Simulation summary

orthorhombic Ni8InSn2(001) slab (space group Immm, orthorhombic), 5.5 Å film by GGA-PBEsol => surface energy 2.06 J/m2
Sr2Ca6Ir (space group Fm-3m), Cu substituting for Ir, 1 in 4 by r²SCAN => lattice constant a 11.45 Å, mean distance from the doped site to its 6 nearest neighbours 2.873 Å, change in volume per atom 0.272 %
Pd5Si (space group Cmcm), neutral O interstitial, 36-atom cell by HSE => density of states within about 0.4 eV of the Fermi level 0.455 states/eV per atom
Sr3Al3Ge2NbO14 (space group P321) by DD-PBE0 => onset of strong absorption (10 per μm) 6.724 eV, reflectance at 589 nm 7.053 %, refractive index at 589 nm 1.723, extinction coefficient at 589 nm 0.000, refractive index at 193 nm 2.061, extinction coefficient at 193 nm 0.000
rhombohedral Al5P2AsSb2(11-20) slab (space group R3m, rhombohedral), 8.2 Å film by r²SCAN => ionization energy 5.34 eV
tetragonal RuIn3(100) slab (space group P42/mnm, tetragonal), 10.5 Å film by vdW-DF2 (remark: doubtful: it includes the strain energy of another functional's geometry) => surface energy 0.95 J/m2
tetragonal Mo2IrNiGe2(001) slab (space group P-4m2, tetragonal), 18.9 Å film by r²SCAN => net magnetic moment 0.28 μB/atom
tetragonal Ni8Pd2Al5Ga (space group I4/mmm, tetragonal) by PET-OMat-S (machine-learned potential) => volume 12.3 Å³/atom
PtPd5As (space group P4/mmm), Ga substituting for As, 1 in 4 by SOGGA (remark: doubtful: it includes the strain energy of another functional's geometry) => substitution energy -0.10 eV
galena (lead(II) sulfide), Ta_{Pb}, 1 in 16 by DFT-LDA (remark: doubtful: it includes the strain energy of another functional's geometry) => substitution energy 1.30 eV
tetragonal Ba2Pd3AgSb4 (space group P-4m2, tetragonal), neutral Ag_{i}, 30-atom cell, from the pure elements by SevenNet-0 (machine-learned potential) => formation energy 1.10 eV
Ru2Co2NiSi10, thin (110)-oriented layer, about 9 Å thick (on the ordered crystal's own axes) by GGA-PBEsol => work function 4.91 eV